Simulation summary

compound  space group  case  method  remark  result
gaseous W(CO)4(PF3)  -  name: tetracarbonyl(trifluorophosphine)tungsten  ωB97M-V//ωB97X-D3(BJ)  -  C(2p) character of the attached electron's orbital at the anion's equilibrium geometry 41 %; W(5d) character of the attached electron's orbital at the anion's equilibrium geometry 24 %; O(2p) character of the attached electron's orbital at the anion's equilibrium geometry 18 %; W(6s) character of the attached electron's orbital at the anion's equilibrium geometry 6 %; fraction of the excess-electron orbital not spanned by the occupied free-atom shells at the anion equilibrium geometry 6 %; RMS orbital radius of the additional electron in the relaxed negative ion 2.2 angstrom
monoclinic Al1 Au1  P2₁/m  0.2 at.% excess Au, monoclinic angle β = 92°  RPBE + transition-state theory with r2SCAN vibrations  the same calculation in r2SCAN missed its lab check on diffusion in compounds; a lower path may exist  Arrhenius activation energy at 300 °C of the net-transport (not tracer) diffusivity of Al (across (001)) 0.92 eV; log10 of the net-transport (not tracer) diffusivity of Al in cm²/s at 100 °C (across (001)) -15.2; log10 of the net-transport (not tracer) diffusivity of Al in cm²/s at 300 °C (across (001)) -10.8; log10 of the net-transport (not tracer) diffusivity of Al in cm²/s at 400 °C (across (001)) -9.6
He–Ca pair (neutral atoms, isolated)  -  energies in the center-of-mass system, collision at zero impact parameter, lowest state found  scalar-relativistic PBE0  not checked against measurements  minimum approach distance at an energy of 1 eV 1.872 angstrom; minimum approach distance at an energy of 3 eV 1.495 angstrom; minimum approach distance at an energy of 10 eV 1.164 angstrom; minimum approach distance at an energy of 30 eV 0.856 angstrom; minimum approach distance at an energy of 100 eV 0.557 angstrom; minimum approach distance at an energy of 300 eV 0.3666 angstrom
one Pt atom on defect-free freestanding single-layer 1T-HfSe₂  -  at the highest point of the minimum-energy path through the sheet  r2SCAN+rVV10  -  distance from the sheet's mid-plane 0.17 angstrom; net atomic charge of Pt from Bader analysis -0.69 e; μ_Pt (Hirshfeld) 0.00 Bohr magnetons; total spin moment of the cell 0 Bohr magnetons; minimum Pt–Se separation 2.41 angstrom; minimum Pt–Hf separation 2.52 angstrom
Ir5 cluster on Ru(0001)  -  putative global minimum, unreacted with the surface  DFT-PBEsol  the same calculation in r2SCAN+rVV10 missed its lab check; a larger cell may hold a lower, longer shape  cluster binding energy per atom vs. separated adatoms on the surface (positive = bound) 0.63 eV; adatom detachment energy (one atom, final state an isolated adatom) 1.16 eV; ΔE per atom relative to bulk metal 0.87 eV; cohesive energy per atom of the adsorbed cluster, including its bonding to the surface, vs. free atoms (positive = bound) 7.51 eV; fragmentation energy into adsorbed clusters of 3 and 2 atoms 1.48 eV
amorphous HfO2 between Ru(0001) electrodes  -  O vacancy (2.2 Å into the amorphous HfO2 from the electrode's outer plane; nearest its centre are O at 1.6 Å, Hf at 2.0 Å and O at 2.1 Å) in a stack  PBEsol on r2SCAN geometries  atoms' shifts narrowly missed their lab check; one small model of the interface; the stack has a lower, rebuilt form; includes a wider rearrangement of the stack  initial-state shift in the 4f binding energy of one hafnium atom caused by the defect centered 3.4 Å away 0.06 eV; initial-state shift in the 3d binding energy of one ruthenium atom caused by the defect centered 3.4 Å away -0.04 eV; initial-state shift in the 1s binding energy of one oxygen atom caused by the defect centered 3.5 Å away 0.16 eV; initial-state shift in the 3d binding energy of one ruthenium atom caused by the defect centered 3.5 Å away -0.16 eV; initial-state shift in the 3d binding energy of one ruthenium atom caused by the defect centered 3.7 Å away 0.03 eV
gaseous ZrH⁺  -  triplet, cation of: zirconium monohydride  ωB97X-D3(BJ)  -  interatomic distance d(Zr-H) 1.815 angstrom
gas-phase reaction WMe6 + NH3 → WMe5(NH2) + CH4  -  -  ωB97M(2)//PBE0-D3(BJ)  not checked against measurements  enthalpy change of the reaction at 298 K -92.9 kJ/mol